Formula & Symmetry & Case & Method & Remark & Result & lab value \\
\hline
tetragonal ReIr2 & No. 139 & - & PBE & - & ρ 21.62 g/cm³; formation energy ΔEcp relative to the most competing phases -12 meV per atom; E_coh 7.67 eV atom⁻¹; electronic DOS g(EF) 0.79 per eV per atom & - \\
Rb4ZrO4 & P-421c & - & HSE06 & - & calculated energy band gap 4.53 eV & - \\
cubic Na3TaTe4 & No. 215 & - & derived from our DFT code (HSE06), and from the study of doping limits (r2SCAN+rVV10, against HSE06's band edges) & - & energy difference between the n-type and p-type doping limits 1.51 eV & - \\
cubic BaTiO3 & Pm-3m & compare: structure & LDA against the same structure & - & ΔE (LDA) relative to the lower-lying structure reported for this attempt 2 meV per atom & - \\
cubic Co3CuAl4 & No. 229 & - & r²SCAN & - & ρ 6.14 g/cm³; formation energy ΔEcp relative to the most competing phases 25 meV per atom; E_coh 4.50 eV atom⁻¹; electronic DOS g(EF) 0.33 per eV per atom & - \\
Ni5Al4Si6H & P1 & no spin & r²SCAN & - & ρ 4.61 g/cm³; E_coh 4.68 eV atom⁻¹; electronic DOS g(EF) 0.184 per eV per atom & - \\
ilmenite-type ZnTiO3 & No. 148 & - & G0W0 from r2SCAN & - & calculated G0W0 band gap 5.07 eV & band gap = 3.1 eV \\
(P, Cl) co-doped ZnTe–1% ZnSe (10^19.85 cm⁻³ P, 10^16 cm⁻³ Cl) grown at 1000 °C and anion share 0.22 & - & - & VASP (PBEsol) & - & log₁₀(p/cm⁻³) 19.85; EA − EV 0.0453 eV; log10 of the solid solubility limit in atoms/cm³ 20.33; supersaturation of the dopant -0.275 eV & - \\
tetragonal RbMgP & No. 129 & - & r2SCAN+rVV10 & - & net magnetization 0.00 μB/atom & - \\
monoclinic Hg4SiSe6 & No. 9 & - & r2SCAN+rVV10 & - & net magnetization 0.00 μB/atom & - \\
palladium Σ5(310) tilt boundary with bismuth as a segregated impurity & - & - & VASP (PBEsol) & - & interfacial energy of the grain boundary 0.693 J/m2; energy of segregation -0.579 eV per solute; segregation energy E_seg of the most weakly bound solute atom -0.579 eV & - \\
trigonal Ca2Mg3ZnN4 & No. 164 & - & r²SCAN & - & ρ 3.54 g/cm³; formation energy ΔEcp relative to the most competing phases 10 meV per atom; E_coh 3.88 eV atom⁻¹ & - \\
Si: silicon with 1 B, 1 P and 1 H added, and 1 Si removed, in charge state +1, structure 32f11f & - & - & our DFT code (PBEsol) & - & energy difference ΔE with respect to the starting configuration -0.79 eV & - \\
PbCuAsS3 & Pmn21 & - & r2SCAN+rVV10 & - & electron band mass 0.50 m₀ & - \\
cubic CsBaPt4 & No. 216 & - & r²SCAN & - & calculated energy band gap 0.00 eV & - \\
ZnTe with 3% MgTe, doped with 10^18.3 cm⁻³ P, grown at 1000 °C with anion share 0.25 and 10^0 bar of hydrogen, annealed at 450 °C & - & - & VASP (PBEsol with hybrid band edges) & in holes, at the solubility limit & log₁₀(doping limit/cm⁻³) 19.27 & - \\
hexagonal KLaPt4 & No. 186 & - & r2SCAN+rVV10 & - & net magnetization 0.00 μB/atom & - \\
orthorhombic SrLaAl4 & No. 51 & - & r²SCAN & - & ρ 3.77 g/cm³; E_coh 3.73 eV atom⁻¹; electronic DOS g(EF) 0.436 per eV per atom & - \\
orthorhombic RhCuGa2 & No. 67 & (221) slab & r²SCAN & - & E_surf 1.39 J/m2 & - \\
orthorhombic Pd2B & No. 58 & (120) slab & r2SCAN+rVV10 & - & E_surf 2.02 J/m2 & - \\
tetragonal BaCoS2 & P4/nmm & - & r2SCAN+rVV10 & - & calculated energy band gap 0.00 eV & - \\
TbAl2 & Fd-3m & - & r²SCAN & - & ΔHf -0.59 eV atom⁻¹ & - \\
cubic SrV2Al20 & No. 227 & H_{i} center & r²SCAN & - & interstitial hydrogen binding energy -0.40 eV; ΔV on adding one H atom 3.4 Å3; change in total cell magnetisation on addition of one hydrogen atom 0.00 Bohr magnetons & - \\
CuZn (B2) under conditions of zinc richness 0.32 & - & - & our DFT code (PBE, five facets) & - & exposure percentage of the dominant crystal planes 54.2 %; avg. workfunction 4.26 eV; spread in work function 145 meV; mean surface stress 1.14 N/m & - \\
tetragonal NaIr2B2 & No. 139 & (001) slab, different surface termination & r²SCAN & - & E_surf 0.66 J/m2 & - \\
tetragonal Pt2B2N & No. 139 & (101) slab & PBE & - & work function Φ 5.21 eV & - \\
monoclinic NpSiTe & No. 11 & - & r²SCAN & - & volume per atom 25.7 A^3/atom & - \\
orthorhombic GdRu2GeC & No. 63 & - & r²SCAN & - & ρ 9.38 g/cm³; E_coh 6.15 eV atom⁻¹; electronic DOS g(EF) 0.48 per eV per atom & - \\
triclinic Ca(PF6)F & No. 2 & - & r²SCAN & - & ρ 3.19 g/cm³; formation energy ΔEcp relative to the most competing phases -19 meV per atom; E_coh 4.59 eV atom⁻¹ & - \\
Nowotny chimney-ladder Rh17Ge22 & - & H_{i} center & r²SCAN & - & interstitial hydrogen binding energy -0.65 eV; ΔV on adding one H atom 2.2 Å3; change in total cell magnetisation on addition of one hydrogen atom 0.00 Bohr magnetons & - \\
tetragonal ScOI & No. 129 & - & r2SCAN+rVV10 & - & volume per atom 20.8 A^3/atom & - \\
Ca2Au2Pb & P4/mbm & (110) surface & PBE & - & E_surf 0.71 J/m2 & - \\